Computed values

Formula & System & Theory & Remark & Mean static electronic polarizability [Å³] \\
\hline
gaseous BH2(SiH3) & name: (silyl)borane & ωB97M-V without VV10//ωB97X-D3(BJ) & not checked against measurements & 6.86 \\